{"compound": "NiZn4Zr5", "space_group": "P4/mmm, No. 123", "system": "+0.8% biaxial strain in the (001) plane", "method": "r²SCAN", "volume [Å³ per atom]": 18}
{"compound": "CuMoSe4", "space_group": "P1, No. 1", "system": "P1 order with 50% unlike pairs", "method": "SevenNet-l3i5 (machine-learned potential)", "volume [Å³ per atom]": 20}